Calculated properties

Crystal; Symmetry; Functional; Result
Pt2Si3; #194; r2SCAN; "ε_2^inter(3 eV) 12; ε_2^inter(5 eV) 7.3"
PdRh3Ba2Sb4; #115; r2SCAN; "ε_2^inter(0.5 eV) 60; ε_2^inter(0.75 eV) 42; ε_2^inter(1 eV) 30; ε_2^inter(1.25 eV) 22; ε_2^inter(1.5 eV) 12; ε_2^inter(2 eV) 8.8"